Computed values

Al3 Ge2 O14 Sr3 Ta1 (space group P321); PBEsol; average electron effective mass: 0.45 m0
A15 V3Au (space group Pm-3n), -1% uniaxial strain along [110]; CHGNet 0.3.0 (machine-learned potential); energy difference ΔE with respect to the unstrained lattice: 0.196 meV/atom; σ_uniaxial (tensile > 0): -0.580 GPa
Co2 Fe2 Ni1 (space group R3m), -1.2% biaxial strain parallel to (0001); TPSS; magnetization M: 1.76 μB per atom
TiCo5 (space group Cm); MACE-MPA-0 (machine-learned potential); wavenumber of the lowest-lying optical phonon at the Brillouin zone centre (negative if imaginary): 110.5 cm-1
Na2IrF6 (space group P-31m), at 5 GPa; HSE06; magnetization M: 0.11 μB per atom
Fe2 Mn1 (space group C2/m), +1.5% axial strain in the [010] direction; HSE03; mean density of states in a window of roughly ±0.4 eV centred on EF: 0.452 states/eV per atom; largest local spin magnetic moment μ_spin: 3.405 Bohr magnetons
ordered GaSe₀.₅S₀.₅ (space group P2/m); GW (G0W0@r²SCAN); calculated bandgap: 2.31 eV
Al1 B1 P1 Sb1 (space group Pm); HSE06 (remark: doubtful: it includes the strain energy of another functional's geometry); E_form: -0.02 eV atom⁻¹